{"compound": "RbBF4", "space_group": "Pnma", "system": "holes", "method": "r2SCAN + spin-orbit coupling", "remark": "The holes are so heavy that they may hop rather than move in bands, which the calculation assumes", "highest power factor over relaxation time (300 K) [×10¹⁰ W/(m K² s)]": 3.4, "highest power factor over relaxation time (600 K) [×10¹⁰ W/(m K² s)]": 3.6, "highest power factor over relaxation time (900 K) [×10¹⁰ W/(m K² s)]": 3.2}